Simulation summary

alpha-stannous selenide (Pnma, no. 62) | HSE06 | HSE06 conduction-band complexity factor 2.4 | HSE06 conduction-band effective mass in the light-mass direction 0.17 m_0 | maximum eigenvalue of the electron effective mass tensor at the HSE06 level 0.46 m_0 | HSE06 minimum direct CB1–CB2 splitting near the CBM 0.74 eV | assured n-type complexity factor calculated with the HSE06 hybrid functional 2.4 | assured DOS mass md* for electrons from HSE06 0.39 m_0